RPBE at r2SCAN's lattice run on diamond (C), S–C defect pair (S_C–C_i), q = +2, point group C1 finished: bond length C-C (the shortest at the defect) = 1.308 Å